Computed values

[DFT-PBE] PdNiSi2 [No. 99], (110) facet, 9.1 Å slab: average DOS within approximately ±0.2 eV of the Fermi level = 0.261 states/eV per atom
[DFT-PBEsol] Al2O3 [R3m], (11-20) surface, 9.1 Å film: γ_surf = 1.6 J/m^2 [measured: Al2O3 (phase not stated): mean surface energy = 0.905 J/m² (face)]